Computed values

At the r2SCAN+rVV10 + harmonic transition-state theory on rescaled r2SCAN geometries and vibrations level, interstitial O diffusion in Ti5Si3 (space group No. 193) (in the fastest direction, along [001]) (remark: not checked against measurements) shows a log₁₀ D (D in m²/s) at 100 °C of -42.5, a log₁₀ D (D in m²/s) at 400 °C of -26.4, a log₁₀ D (D in m²/s) at 800 °C of -19.0, an activation energy for diffusion from the Arrhenius slope at 400 °C of 2.67 eV and a common logarithm of the diffusion frequency factor D₀ in m²/s at 400 °C of -6.5.

According to PBEsol ΔSCF on r2SCAN+rVV10 geometries, an Al atom (bonded to 3 F, and to O of the surface) of intact adsorbed AlF3 on α-cristobalite SiO2(101) surface with 4.9 single silanol groups per nm² (coverage 0.61 per nm²) (remark: not checked against measurements) has a XPS chemical shift of Al 2p3/2 vs. Al bonded to 3 F in AlF3(g) of -2.41 eV.

According to r2SCAN+rVV10, the etch step (*Si)SiF3 + H2O(g) → *SiH + SiF3(OH)(g) (H2O breaking the last Si-Si back bond; once the site has reacted with 2 HF) on Si(100)-(2×1), with one H on each dimer atom (1.18 nm² cell) (remark: this method missed its lab check on barriers) has an E(TS) − E(adsorbed state) of 1.47 eV, an apparent activation barrier relative to the separated reactants of 1.21 eV, an E_a,rev (from the adsorbed products) of 2.71 eV and a max_(i<j) (E_j − E_i) along the reaction path, including desorption of 1.47 eV.

According to ωB97M(2)//PBE0-D3(BJ), the gas-phase reaction Zn(OEt)2 → ZnH(OEt) + MeCHO (remark: not checked against measurements) has a one-step enthalpic barrier at 298 K of 146.1 kJ mol⁻¹.

According to PBE0-D3(BJ)//ωB97X-D3(BJ), the gas-phase dissociative ionization e⁻ + VO(OMe)2 → V(OMe)2 + O⁺ + 2 e⁻ (remark: not checked against measurements) has a reaction threshold energy from thermochemistry at 0 K of 19.51 eV.

According to PBEsol on rescaled r2SCAN geometries, an additional C atom in a-Ta2N (mean over cells, without zero-point energy) (remark: not checked against measurements; a learned potential made the glass) has a solution energy at the most stable site (per atom, from diamond) of -1.28 eV.

At the r²SCAN level, interstitial Si in beta-Si3N4 (space group P63/m) (net spin 0 μB at charge -2 and 1 μB at charge -3) (remark: a lower electronic state was found; one vibration describes it poorly; such values missed their lab check) shows a HR factor, q = -2, starting at the q = -3 geometry of 33, an effective phonon energy at charge -2, -2/-3 configuration coordinate of 38 meV, an effective phonon energy at charge -3, -2/-3 configuration coordinate of 44 meV and an emission FWHM at 0 K for hole capture in charge state -3 of 0.40 eV.

At the HSE06 level, F on O's site next to interstitial F in InGaZnO4 (space group P2/m) (Ga and Zn ordered in rows, charge +2, spin 1, on the O site with 2 Ga and 2 Zn at a mean 1.99 Å, about C1 symmetry, nucleus: Zn with 5 O at 1.96 to 2.13 Å, 5.05 Å from the atom with the most spin) (remark: the defect's images may have set the spin's place; the isotropic part lacks core polarization) shows a ⁶⁷Zn HFC tensor eigenvalue of least magnitude of -12.4 MHz, a middle ⁶⁷Zn A-tensor principal value (ordered by magnitude) of -13.9 MHz and a ⁶⁷Zn A-tensor principal value (largest by magnitude) of -15.0 MHz.

According to HISS, Ba incorporated on the Hf sublattice in baddeleyite-type HfO2 (net spin 0 μB at charge 0 and 1 μB at charge -1) (remark: a lower electronic state was found; one charge is never the lowest (negative U); the carrier changes its orbital on the way; the host also self-traps holes; such barriers missed their lab check, and real ones can be far lower) has a classical hole trapping barrier from configuration-coordinate potential energy curves, defect charge -1 before capture of 0.07 eV and a Marcus activation energy for hole capture by the defect in charge state -1 of 0.13 eV.

According to ωB97M-V with measured sublimation enthalpies and rev-vdW-DF2's formation energy of the solid, the reaction Ti(CH3CH(CH3)O)4(g) + 2 SiH2I2(g) → TiSi2(s) + 4 CH3C(CH3)O(g) + 2 H2(g) + 4 HI(g) (remark: this method missed its lab check) has a heat of reaction at 298 K (ΔH) of 6.56 eV.

At the LAK on r2SCAN geometries level, an O atom (neighbours Zn at 1.95 Å (which has 3 O), Zn at 1.98 Å (3 O), In at 2.18 Å (6 O), In at 2.23 Å (5 O); 2.84 Å from the defect) at an O vacancy (charge +1; the missing O was bonded to 1 In, 1 Ga and 2 Zn; nearest metals Zn at 1.9 Å, Zn at 1.9 Å, In at 2.2 Å, Ga at 2.9 Å and Ga at 3.6 Å) in amorphous multicomponent oxide with In, Ga and Zn cations in a mole ratio of 1:1:2 (remark: a learned potential made the glass; it may ionize in a larger cell; this form is never the stable one in HSE06) shows a s contribution to the local spin moment in the PAW sphere of 0.007 electrons and a p-projected spin density integrated over the atomic PAW sphere of 0.052 electrons.

According to B2GP-PLYP-D3(BJ)//ωB97X-D3(BJ), the reaction WF4(NH2)(g) + e⁻ → WF3(NH2)⁺(g) + F(g) + 2e⁻ (remark: not checked against measurements) has a reaction threshold energy from thermochemistry at 0 K of 13.02 eV.

At the rev-vdW-DF2 level, an ordered monolayer of the thiol C11H24OS (R-SH → RS* + ½ H2, R = 11-hydroxyundecyl) on pristine Co(0001) (3.81 molecules per nm², 1 per cell) (remark: this kind of calculation missed its lab check) shows a SAM thickness (uncoated surface's top atom to molecules' top atom, H atoms excluded) of 11.8 Å.

According to PBE0-D3(BJ), the gas-phase reaction GaMe2F → GaMeF + Me (remark: not checked against measurements) has a BDE_298 of 305.4 kJ mol⁻¹ and an entropy of reaction, ΔS_rxn (T = 298 K, P = 1 bar) of 154 J/(mol K).

According to HISS, O at an interstitial site in amorphous In-Ga oxide (In:Ga = 2:1 at. ratio) (at a site where it rests at charge 0 as a peroxide ion, with O bonded to Ga at 1.90 Å, In at 2.28 Å, and O bonded to Ga at 1.89 Å, In at 2.48 Å) (remark: a learned potential made the glass; not checked against measurements, and a related check on crystals missed; a single hole may be bound too weakly; one site in one model; a lower form of another sort isn't counted) has an effective correlation energy U_eff of -1.27 eV.

At the optB88-vdW on rev-vdW-DF2 geometries level, an ordered monolayer of the thiol C11H22S (R-SH → RS* + ½ H2, R = undec-10-enyl) on pristine Cu(111) (3.64 molecules per nm², 1 per cell) (remark: not checked against measurements; without the metal adatoms that real thiolates bind) shows an energy of reaction per attached molecule starting from the unfunctionalised substrate and the gas (negative if downhill) of -2.27 eV.

According to HSE06, C on Si's site next to a vacancy of Si in zinc-blende SiGe (space group F-43m) (an ordered alloy, charge +1, spin 1/2, about Cs symmetry, nucleus: Ge with 1 C at 2.08 Å and 3 Si at 2.44 Å, 3.41 Å from the atom with the most spin) (remark: sensitive to the k-mesh; the isotropic part lacks core polarization) has a ⁷³Ge A-tensor principal component with the smallest absolute value of -7.35 MHz, a ⁷³Ge principal hyperfine coupling constant of intermediate magnitude of -7.91 MHz and a principal ⁷³Ge HFCC of greatest magnitude of -11.9 MHz.

At the ωB97X-D3(BJ) level, gaseous AsH2 (name: arsenic dihydride) shows an ω_harm (mode 1 of 3, numbered by increasing wavenumber) of 1027 cm⁻¹, an ω_harm (mode 2 of 3, numbered by increasing wavenumber) of 2240 cm⁻¹ and an ω_harm (mode 3 of 3, numbered by increasing wavenumber) of 2248 cm⁻¹.

At the r2SCAN+rVV10 level, the reaction Hf(NMe2)4 → C8H23HfN4* + H* (by C-H scission; Hf(NMe2)4 = tetrakis(dimethylamido)hafnium) at a full inhibitor layer of acetylacetone (enol) (bound by Hacac → C5H7O2* + ½ H2; 2.5 per nm²) on bare Ru(0001) surface (1.57 nm² cell) (remark: the inhibitors move aside, over an unknown barrier) shows a reacting C-H distance at the transition state of 1.41 Å, a reacting H-Ru distance at the transition state of 1.86 Å and a reacting C-Ru distance at the transition state of 2.97 Å.

At the rev-vdW-DF2//r2SCAN+rVV10 level, the reaction WCl4* → WCl3* + Cl* (further dissociation; following WCl5 → WCl4* + Cl*; the grafted W is bonded to four Mo of the surface) on bare Mo(110) surface (1.12 nm² cell) (remark: not checked against measurements) shows a ΔE_r (product at best site found) of 0.00 eV.

At the r²SCAN level, a complex of a N vacancy and O incorporated on the N sublattice in wurtzite AlN (in its lowest form at each charge) (remark: not checked against measurements) shows a relaxation volume (charge state +1, electron reservoir at the VBM) of -0.9 Å³, a trace of the relaxation volume tensor for q = +1, E_F at the CBM of 5.9 Å³, a rate of change of the formation energy with equibiaxial tensile strain in (001), charge +1, Fermi level at the top of the valence band of 134 meV/%, a strain derivative of the defect formation energy for uniaxial stress along [100] (tensile strain positive), charge state +1, E_F at the VBM, minimum over defect orientations of 32 meV/% and a max. dE_f/dε over orientations (uniaxial stress ∥ [100], tensile ε > 0, q = +1, E_F = E_VBM) of 79 meV/%.

At the rev-vdW-DF2//r2SCAN+rVV10 level, the reaction Ga* + F* + HCOOH(g) → Ga(HCOO)* + HF(g) at a top Ga atom (originally bonded to 3 F and 2 O) on fluorinated β-Ga2O3(010) with 11.6 F/nm² (1.37 nm² cell) (remark: not checked against measurements; the surface is metastable, as it has a lower form) shows a reaction energy of ligand uptake of -0.89 eV.

According to rev-vdW-DF2//r2SCAN+rVV10, the reaction Sn(hfac)4* → Sn vacancy + Sn(hfac)4(g) at a top Sn atom (originally bonded to 5 O and 1 F) on fluorinated rutile SnO2(110), with 9.3 F per nm² (1.29 nm² cell) (remark: not checked against measurements; a state may be metastable; crowded by its periodic images; sensitive to the slab's thickness; the last uptake includes an O atom's return to its site) has an E_des of the etch product of 1.06 eV.

According to r2SCAN-D4//rev-vdW-DF2, gaseous MoC4F6O4 in the saturated vapor over solid Mo2(O2CCF3)4 (molecular crystal, space group P-1, 1 formula unit per primitive cell) (remark: the same calculation in rev-vdW-DF2 missed its lab check on differences between like compounds; melting and decomposition are ignored; this method overstates metal-organics' vapor pressures, on average over tenfold; a very soft mode may overstate the entropy and pressure) has a y_i at T_sat(1 Torr) of 7.1e-27.

At the rev-vdW-DF2 with HSE06 band edges level, a Si interstitial in GaAl7N8 (space group No. 8) (an ordered alloy, with the pure elements as reservoirs) (remark: a lower state may be missing; an unsure finite-size correction; not checked against measurements) shows a defect formation energy with E_F halfway between the VBM and CBM of 7.44 eV and a q minimizing the formation energy E_f(q) at E_F = E_g/2 above the VBM of 2 e.

According to transition-state theory on r2SCAN+rVV10, the reaction Hf(OtBu)4 → C16H35HfO4* + H* (by C-H scission; Hf(OtBu)4 = tetrakis(tert-butoxo)hafnium) at a full inhibitor layer of butanethiol (bound by BuSH → C4H9* + S* + ½ H2; 2.7 per nm²) on bare W(110) surface (1.48 nm² cell, gas at 10 Pa) (remark: not checked against measurements; an unconfirmed saddle; the inhibitors move aside, over an unknown barrier; with estimated vibrations) has an Arrhenius activation energy of the surface reaction starting from the adsorbed state at 250 °C of 1.47 eV, a lg(A/s⁻¹) for the forward reaction of the adsorbed reactant, T = 250 °C of 9.7, a decadic logarithm of the rate coefficient in s⁻¹ for reaction out of the adsorbed state at 250 °C of -4.5, a log10(k_rev/s⁻¹) at 250 °C of 5.4 and a log10 of the fraction of impinging molecules that react at 250 °C of -17.3.

According to ωB97X-D3(BJ), gaseous Ga(SH)⁺ (doublet, cation of: (sulfanyl)gallium) has a distance between Ga and S of 2.217 Å.

At the HSE06 level, a Si dangling bond back-bonded to three Si atoms near the SiO2/Si(001) interface (model 3) (0.9 Å into the Si from interface 2) (remark: one site in one model; this method failed its lab check) shows a (0/-1) charge transition level above the Si VBM of 0.94 eV.

According to r2SCAN + transition-state theory with a kT/h prefactor, the •Ge≡O3 defect near the GeO2/Ge(001) interface (3.7 Å into the amorphous GeO2 from interface 2, total charge 0, reaction: Ge• + H2 → Ge-H + H) (remark: one path at one site in one model; not checked against measurements) has a log10 of the ZPE-corrected forward rate constant in s⁻¹ at 125 °C of -1.2 and a log10 of the ZPE-corrected forward rate constant in s⁻¹ at 400 °C of 4.8.

According to r2SCAN+rVV10//rev-vdW-DF2, solid Ga2(C6H12NO)2(Me)4 (C6H12NO has SMILES CC([O-])=NC(C)(C)C) (molecular crystal, space group P-1, hypothetical packing copied from the Al analogue) (remark: the same calculation in rev-vdW-DF2 missed its lab check on differences between like compounds; melting and decomposition are ignored; a free molecule has an imaginary mode) has a log10 of the vapor pressure in Pa at -25 °C of -1.6, a log10 of the vapor pressure in Pa at 25 °C of 1.3, a log10 of the vapor pressure in Pa at 75 °C of 3.4 and a sublimation temperature T_sub at a vapour pressure of 1 mmHg of 315 K.

According to HSE06, a substitutional Hf atom in C (space group No. 227) (net spin 0 μB at charge 0 and 1 μB at charge -1) (remark: such barriers missed their lab check, and real ones can be far lower) has an electron capture barrier E_b (classical, CCD, initial charge state q = 0) of 0.08 eV.

At the HSE06 on r2SCAN+rVV10 geometries level, Er-substituted wurtzite AlN (50% cation-site substitution) (stress-free, one quasi-random Al24Er24N48 cell) (remark: this method missed its lab check; 4f levels left out) shows a computed E_g (counting any defect levels) of 3.54 eV.